Computed values

With PBEsol, we obtain for Ga$_{4}$AlPSb$_{4}$ (1 0 0) in No. 44 (6.4 Å film) (remark: doubtful) a work function of 4.7 eV.
With r2SCAN+SOC, we obtain for Au substituting for Pt (next to 3 Ge, 5 Pt and 2 Si) in Pt6Ge3Si in C2/m (1 in 18) a density of states within about 0.4 eV of the Fermi level of 0.335 states/eV per atom.